At the hybrid DFT (HSE06) level, orthorhombic MgZnSn2As4 [Aem2] shows a calculated electronic band gap of 0.6 eV.
According to HSE06+D3(BJ), monoclinic C4H11NO2 [P21/c] has a calculated electronic band gap of 6.8 eV.
According to WC, trigonal CsCrTeO6 [P312] (at 5 GPa) has a calculated electronic band gap of 0.4 eV.
According to DFT-LDA, Ti2PtAl3 [P63/mmc] (+3% biaxial strain in the (0001) plane) has a calculated electronic band gap of 0.0 eV.
At the DFT (PBEsol) level, rhombohedral MgNiSn2O6 [R3] (spins ferromagnetic) shows a calculated electronic band gap of 0.9 eV.
At the SCAN level, tetragonal Pt2CoRu5Al8 [I4/mmm] shows a calculated electronic band gap of 0.0 eV.
At the DFT (PBEsol) level, IrRh3Ni12 [Imm2] shows a calculated electronic band gap of 0.0 eV.
At the HSE06+D3 level, MoClI3 [P63mc] (on the lattice of HfClI3) shows a calculated electronic band gap of 2.0 eV.
At the DFT (PBEsol) level, Sn2HgSeTe2 [I4/mmm] shows a calculated electronic band gap of 0.0 eV.
According to PBEsol+DMFT, Mn6ZnSn [Pm] has a calculated electronic band gap of 0.0 eV.
According to HSE06+D3(BJ), monoclinic C8H18As2O4 [C2/m] has a calculated electronic band gap of 5.6 eV.
At the r²SCAN+D3(BJ) level, orthorhombic AgC4N3 [Ima2] shows a calculated electronic band gap of 3.7 eV.
In the lab, unstrained HfSe3 (ZrSe3 type, P21/m) shows an optical gap of 1.02 eV (diffuse reflectance spectroscopy). According to DFT-LDA, HfSe3 [P21/m] (+2% uniaxial strain along [100], other dimensions held) has a calculated electronic band gap of 0.5 eV.
According to hybrid DFT (HSE06), trigonal Y2Ni4In3 [P-3m1] (on the lattice of Y2Pd4In3) has a calculated electronic band gap of 0.0 eV.
At the PBEsol+DMFT level, tetragonal Fe5AlSi4 [P4/mmm] shows a calculated electronic band gap of 0.0 eV.
According to BEEF-vdW, triclinic BaAu2SiS3Se [P1] (P1 order with 40% unlike pairs) has a calculated electronic band gap of 1.2 eV.